Computed values

molecular O2 at an interstitial site in a-In-Zn-O (In:Zn atomic ratio 1:5) by HSE06 (relaxed in HSE06) (remark: a learned potential made the glass; not checked against measurements, and a related check on crystals missed; the sites that gave a value needn't be typical) → standard deviation over sites beside voids of the effective correlation energy U 0.76 eV
an interstitial O2 molecule in amorphous In-Ga-Zn oxide (In:Ga:Zn = 3:1:1) by r²SCAN (remark: a learned potential made the glass; not checked against measurements, and a related check on crystals missed) → standard deviation over sites beside voids of the effective correlation energy U 0.25 eV
an interstitial O2 molecule in amorphous InGaZnO4 of low density (5.53 g/cm³) by DD-PBE0 (remark: a learned potential made the glass; not checked against measurements, and a related check on crystals missed) → standard deviation over sites beside voids of the effective correlation energy U 0.44 eV
interstitial O2 in a-InGaZnO with In:Ga:Zn = 4:2:3 by DD-PBE0 (remark: a learned potential made the glass; not checked against measurements, and a related check on crystals missed) → standard deviation over sites beside voids of the effective correlation energy U 0.19 eV
an interstitial O2 molecule in amorphous In-Ga-Zn oxide (In:Ga:Zn = 2:1:3) by DD-PBE0 (remark: a learned potential made the glass; not checked against measurements, and a related check on crystals missed) → standard deviation over sites beside voids of the effective correlation energy U 0.40 eV
interstitial O2 in a-InGaZnO with In:Ga:Zn = 2:1:1 by HSE06 (relaxed in HSE06) (remark: a learned potential made the glass; not checked against measurements, and a related check on crystals missed) → standard deviation over sites beside voids of the effective correlation energy U 0.43 eV
molecular O2 at an interstitial site in a-In-Ga-O (In:Ga atomic ratio 1:2) by HSE06 (relaxed in HSE06) (remark: a learned potential made the glass; not checked against measurements, and a related check on crystals missed) → standard deviation over sites beside voids of the effective correlation energy U 0.33 eV
an interstitial O2 molecule in amorphous In-Ga-Zn oxide (In:Ga:Zn = 1:2:1) by HSE06 (remark: a learned potential made the glass; not checked against measurements, and a related check on crystals missed) → standard deviation over sites beside voids of the effective correlation energy U 0.35 eV
interstitial O2 in a-InGaZnO with In:Ga:Zn = 1:3:6 by DD-PBE0 (remark: a learned potential made the glass; not checked against measurements, and a related check on crystals missed) → standard deviation over sites beside voids of the effective correlation energy U 0.40 eV